Compound	Space group	System	Functional	Result	experiment
VNb2TaO10	P-4, tetragonal	-1.2% (001) biaxial strain	PBEsol	lattice constant a 6.755 Å; lattice constant c 4.078 Å; density 5.155 g/cm³; mean distance to the nearest neighbour 1.774 Å; shortest distance from V to its first shell of neighbours 1.716 Å; longest distance from V to its first shell of neighbours 1.716 Å	-
RbCd2AsSe	I-4m2	-	r2SCAN	lattice constant a 4.721 Å; lattice constant c 15.16 Å; density 4.563 g/cm³; mean distance to the nearest neighbour 2.755 Å	-
Ni2FeMn	Pmmm, orthorhombic	uniaxial strain ∥ [001]: -2.4%	PBE	lattice constant a 2.616 Å; lattice constant b 3.486 Å; lattice constant c 5.141 Å; density 8.079 g/cm³; mean distance to the nearest neighbour 2.525 Å; shortest distance from Ni to its first shell of neighbours 2.520 Å	-
MnTe	P6_3/mmc, hexagonal	-	PBEsol	lattice constant a 3.988 Å; lattice constant c 6.240 Å; density 7.053 g/cm³; mean distance to the nearest neighbour 2.781 Å; shortest distance from Mn to its first shell of neighbours 2.781 Å; longest distance from Mn to its first shell of neighbours 3.120 Å	a = 4.12, c = 6.69 Å (NiAs type), density = 6.14 g/cm³ (α, NiAs type, from older lattice constants, X-ray lattice constants)